Relaxed structures from a DFT study of the aqueous cleavage of the In-O bond of In(OH)2(H2O)-OIn(OH)2(H2O) (a cluster model of In2O3) by two HF; 3 further explicit waters, its parts already together

They can include metastable forms and fragments. Learned potentials proposed many of the starting structures.

An intermediate (2 F, 16 H, 2 In and 10 O atoms, singlet), relaxed in B3LYP-D4 in a continuum of water:
30
pbc="F F F"
O 1.622 0.263 -1.075
In 0.33 -1.401 -0.686
O 2.33 0.748 1.415
O -1.38 -0.855 -2.033
O -0.75 -0.29 0.785
In -1.492 1.748 0.566
O -2.656 1.132 -1.11
O -0.944 -3.172 0.134
O 0.117 2.309 -0.935
F -1.988 3.771 0.531
F -2.811 1.422 2.152
O 1.773 -1.943 1.079
O 1.102 -2.854 -1.952
O 0.199 2.281 2.033
H 2.231 0.121 -1.814
H 2.216 0.67 0.421
H -3.544 0.859 -0.835
H -1.106 -0.648 -2.94
H 1.016 1.731 1.865
H -1.814 -2.885 0.459
H -0.279 2.518 -1.795
H 0.751 1.52 -1.093
H 3.211 1.124 1.564
H -1.128 -3.852 -0.535
H 1.331 -2.404 1.81
H -0.333 -0.394 1.653
H -1.933 -0.038 -1.688
H 1.902 -2.506 -2.375
H 2.081 -1.08 1.447
H -0.053 2.105 2.954

An intermediate (2 F, 16 H, 2 In and 10 O atoms, singlet), relaxed in B3LYP-D4 in a continuum of water:
30
pbc="F F F"
O 0.746 -0.682 -2.5
In 0.874 -1.704 -0.706
O 2.802 -0.61 -0.351
O -1.273 -2.286 -0.671
O 0.111 -0.352 0.888
In -1.447 1.535 0.042
O -2.477 -0.09 -0.819
O -1.607 -1.108 2.638
O -0.195 1.645 -1.853
F -2.489 1.209 1.874
F -2.682 3.073 -0.612
O 2.422 1.941 0.041
O 1.712 -3.477 -0.145
O 0.07 2.668 0.936
H 0.082 -1.102 -3.068
H 3.299 -0.961 0.405
H -1.821 -1.391 -0.762
H -1.521 -2.849 -1.422
H -1.307 -1.102 3.56
H -2.058 -0.232 2.493
H 0.177 0.739 -2.135
H 0.58 2.218 -1.733
H 2.667 0.379 -0.167
H -0.468 -0.77 1.619
H 3.1 2.363 0.588
H 0.82 0.141 1.336
H -2.652 0.102 -1.753
H 1.017 -4.147 -0.061
H 1.532 2.218 0.437
H -0.013 2.631 1.9

An intermediate (2 F, 16 H, 2 In and 10 O atoms, singlet), relaxed in B3LYP-D4 in a continuum of water:
30
pbc="F F F"
O 1.57 -1.055 -1.496
In 0.407 0.633 -1.831
O 1.086 2.265 -0.739
O 1.652 1.324 -3.659
O -0.808 -0.067 0.013
In 0.183 -0.386 2.145
O 1.066 1.603 1.716
O 1.926 -1.233 1.023
O -0.687 -2.3 2.215
F 1.242 -0.423 3.927
F -1.468 0.655 2.954
O -2.614 1.653 0.826
O -1.229 0.654 -3.067
O -1.784 -2.474 -0.154
H 2.393 -1.021 -2.005
H 0.536 3.047 -0.902
H 1.072 1.896 0.723
H 1.665 0.687 -4.394
H 1.983 1.672 2.026
H 2.068 -2.167 1.243
H -1.401 -2.562 0.776
H -1.333 -2.341 2.936
H -1.257 -3.065 -0.713
H -3.542 1.386 0.738
H 2.586 1.497 -3.451
H -2.337 1.366 1.735
H -1.566 0.578 0.172
H -1.997 0.333 -2.57
H -1.233 -0.966 -0.188
H 1.82 -1.189 -0.001

An intermediate (2 F, 16 H, 2 In and 10 O atoms, singlet), relaxed in B3LYP-D4 in a continuum of water:
30
pbc="F F F"
O -0.885 2.19 1.06
In -0.983 -0.007 1.487
O -0.799 -2.283 1.59
O -2.438 0.069 2.952
O 0.686 -0.113 0.183
In 0.614 0.52 -1.893
O 2.917 0.785 -1.533
O 0.237 2.495 -1.19
O -1.423 0.043 -2.318
F 1.172 0.942 -3.85
F 1.073 -2.781 -0.03
O 1.165 -1.679 -2.318
O 0.628 0.284 3.141
O -2.491 -0.369 -0.101
H -0.466 2.367 0.119
H 3.12 0.881 -0.587
H -2.131 0.622 3.686
H 1.012 -1.039 0.199
H 3.282 1.58 -1.956
H -0.311 2.987 -1.82
H -1.482 -0.748 -2.874
H -0.052 -2.586 0.972
H -0.576 -2.61 2.476
H -1.756 2.617 1.067
H 1.15 -2.202 -1.451
H 2.061 -1.779 -2.678
H 1.525 0.086 2.823
H 0.501 -0.275 3.926
H -2.085 -0.204 -1.063
H -3.267 0.208 -0.018

The products' complex (2 F, 16 H, 2 In and 10 O atoms, singlet), relaxed in B3LYP-D4 in a continuum of water:
30
pbc="F F F"
O -0.219 -0.729 -2.136
In 0.595 -2.019 -0.69
O 2.672 -1.271 -1.661
O -1.308 -2.393 0.222
O 1.26 -0.963 1.025
In -1.789 1.6 0.618
O -2.717 -0.328 0.107
O -0.675 3.518 1.208
O -0.217 1.5 -0.897
F -3.044 1.96 2.221
F -2.995 2.604 -0.728
O 2.382 1.091 -0.168
O 1.341 -3.899 -1.105
O -0.477 0.563 2.071
H 0.386 -0.649 -2.889
H 3.427 -1.802 -1.359
H -2.117 -1.205 0.146
H -1.783 -3.099 -0.242
H -1.178 4.097 1.805
H -0.435 4.074 0.447
H -0.253 0.623 -1.441
H 0.713 1.533 -0.559
H 2.821 -0.372 -1.29
H 1.716 -1.538 1.657
H 2.989 1.653 0.335
H 0.212 -0.096 1.672
H -3.125 -0.316 -0.773
H 0.719 -4.564 -0.771
H 2.084 0.362 0.449
H -0.987 0.066 2.73

The products' complex (2 F, 16 H, 2 In and 10 O atoms, singlet), relaxed in B3LYP-D4 in a continuum of water:
30
pbc="F F F"
O 1.156 -0.009 -1.326
In 1.022 -1.699 -0.106
O 3.342 -1.876 -0.282
O -1.193 -1.57 -0.036
O 1.206 -0.461 1.733
In -1.53 2.178 0.726
O -2.156 3.667 -0.996
O -2.127 0.662 -0.649
O 0.487 2.232 -0.308
F -0.886 3.951 1.615
F -3.461 2.37 1.513
O 0.948 -2.911 -2.112
O 1.164 -3.531 0.849
O -0.794 0.921 2.288
H 2.028 0.052 -1.743
H 3.737 -2.408 0.429
H -2.254 4.577 -0.67
H -1.626 -2.239 -0.589
H -3.016 3.443 -1.389
H -1.5 0.335 2.599
H 0.783 1.327 -0.701
H 1.196 2.516 0.29
H 3.808 -1.023 -0.256
H -1.834 0.885 -1.545
H 0.479 -3.759 -2.036
H 1.406 -1.002 2.513
H -1.591 -0.628 -0.322
H 0.36 -3.676 1.369
H 0.505 -2.433 -2.833
H 0.345 0.112 1.975

The reactants' complex (2 F, 16 H, 2 In and 10 O atoms, singlet), relaxed in B3LYP-D4 in a continuum of water:
30
pbc="F F F"
O 0.337 3.098 0.196
In 0.64 1.584 1.861
O -1.436 1.512 2.03
O 1.961 2.724 2.926
O 1.328 0.324 0.282
In -0.167 -0.392 -1.112
O 1.35 -0.665 -2.734
O 0.44 -2.438 -0.373
O -0.618 1.585 -1.654
F -0.043 -1.818 -4.434
F -0.445 -2.243 1.984
O -1.544 -1.451 -2.512
O 0.763 -0.314 3.114
O -1.749 -0.547 0.468
H -0.004 -3.16 -0.846
H 0.89 -1.163 -3.508
H 2.32 2.195 3.654
H 1.86 -0.409 0.63
H 2.105 -1.21 -2.46
H 1.164 3.487 -0.131
H -0.058 2.558 -0.587
H -1.571 1.708 -1.78
H -1.825 2.336 1.698
H 0.137 -2.494 0.595
H -2.316 -0.914 -2.753
H -1.021 -1.638 -3.384
H 0.275 -1.098 2.689
H 0.395 -0.215 4.006
H -1.746 0.298 1.031
H -1.424 -1.241 1.104
